{"compound": "Pb4SiGe3", "space_group": "P3m1, No. 156", "system": "-0.75% biaxial strain in the (10-10) plane", "method": "SevenNet-0 (machine-learned potential)", "E_strain [meV per atom]": 0.392, "mean biaxial stress (tension positive) [GPa]": -0.248}
{"compound": "SbSeCl", "space_group": "P2_1/m, No. 11", "method": "RPA@r²SCAN", "remark": "doubtful: it includes the strain energy of another functional's geometry", "ΔHf [eV/atom]": -0.5}
{"compound": "monoclinic CoAs2", "observed": "band gap 0.35 eV (thermal gap, approximate)", "method": "GGA-PBEsol", "remark": "doubtful: the gap is so narrow that the bands may be crossed or inverted", "calculated Eg^dir [eV]": 0.265}
{"compound": "Cd2Hg2ZnTe5", "space_group": "Imm2, No. 44", "method": "PET-OMat-S (machine-learned potential)", "Hill shear modulus [GPa]": 15.13, "E_VRH [GPa]": 39.60, "isotropic Poisson ratio (VRH)": 0.309, "longitudinal sound velocity vl (polycrystalline) [km/s]": 2.950, "vt (polycrystal) [km/s]": 1.552, "ΘD (elastic) [K]": 157.7}
{"compound": "Cd5Se4Te", "space_group": "I4/mmm", "method": "GGA-PBEsol", "mean atomic volume [A^3/atom]": 23}
{"compound": "KAlPH", "space_group": "P6_3mc, No. 186", "system": "on the lattice of RbAlPH", "method": "DD-RSH-CAM", "calculated electronic band gap [eV]": 3.6}
{"compound": "wurtzite InP", "space_group": "P6_3mc, No. 186", "observed": "InP (F-43m): bulk modulus 72.5 GPa", "method": "r²SCAN", "B0 [GPa]": 67}
{"compound": "CsPdCl3", "space_group": "C2/m, No. 12", "system": "on the lattice of CsPdBr3", "method": "SevenNet-0 (machine-learned potential)", "remark": "doubtful: it relaxed to a cell whose proportions differ from the given one's by over 8%; without LO-TO splitting", "top zone-centre optical mode [1/cm]": 305}